Crystal & Case & Method & Remark & Shift of the vacuum level from the unmodified surface (against the potential deep in the slab) [eV] \\
\hline
rearranged F-bearing amorphous SiO$_{2}$ surface at an adsorbed HF coverage of 4.1 nm⁻² & 1.45 nm² surface cell & rev-vdW-DF2//r2SCAN+rVV10 & a rebuilt layer, which a real surface needn't reach; one patch of a glass that a learned potential made & -0.03 \\
initially bare α-Al2O3(0001), after replacing 10.2 O per nm² by S & 1.37 nm² cell & RPBE//r2SCAN+rVV10 & a rebuilt layer, which a real surface needn't reach & 2.21 \\
initially bare Si(100), with buckled dimers (p(2×2)), after adsorbing 10.2 N per nm² & 1.18 nm² cell & r2SCAN+rVV10 & a rebuilt layer, which a real surface needn't reach; this method missed its lab check on level shifts & 0.11 \\
4H-SiC(000$\bar{1}$) terminated by one H per top-layer C atom, after adsorption of 12.2 H nm⁻² & 0.98 nm² surface cell & RPBE//r2SCAN+rVV10 & a rebuilt layer, which a real surface needn't reach; on the hexagonally stacked one of this polytype's two terraces; r2SCAN+rVV10 missed its lab check on level shifts & 0.71 \\
Ge(100)-(2×1) with one OH and one H on each dimer, all OH on the same side of the dimer row, after replacing 2.3 OH per nm² by F & 1.28 nm² surface cell & rev-vdW-DF2//r2SCAN+rVV10 & r2SCAN+rVV10 missed its lab check on level shifts & 0.75 \\
initially bare rutile SnO$_{2}$(110) surface at HF coverage of 3.1 nm⁻² & 1.29 nm² surface cell & HSE06//r2SCAN+rVV10 & sensitive to the slab's thickness & 0.15 \\
Cl-covered diamond(100) at 15.8 Cl atoms/nm², starting from the clean (2×1) symmetric-dimer surface & 1.01 nm² surface cell & HSE06//r2SCAN+rVV10 & a rebuilt layer, which a real surface needn't reach; r2SCAN+rVV10 missed its lab check on level shifts; r2SCAN+rVV10's magnetism here may be an artefact & 0.30 \\
hydroxyl-terminated MgO(111) slab with 13.1 bridging OH per nm², modified by substituting Br for 13.1 OH per nm² & 0.92 nm² surface cell & r2SCAN+rVV10 & a rebuilt layer, which a real surface needn't reach & 3.87 \\
a rearranged form of hydroxylated tetragonal SrTiO3(001), SrO-ended, with OH that bridge two Sr and lattice OH, after adsorbing 1.7 HF per nm² & 1.21 nm² cell & HSE06//r2SCAN+rVV10 & - & 0.75 \\
Cl/GaN(10$\bar{1}$0) with 4.1 Cl atoms nm⁻² adsorbed on the originally clean surface & 0.99 nm² surface cell & RPBE//r2SCAN+rVV10 & - & 0.94 \\
restructured clean m-ZrO$_{2}$(001) after adsorption of 5.6 HBr molecules per nm² & 1.07 nm² surface cell & r2SCAN+rVV10 & a rebuilt layer, which a real surface needn't reach & 0.34 \\
fluorinated anatase TiO$_{2}$(001) with 4.7 terminal F per nm², after adsorption of 4.7 HF per nm² & 1.28 nm² surface cell & HSE06//r2SCAN+rVV10 & a rebuilt layer, which a real surface needn't reach & -0.70 \\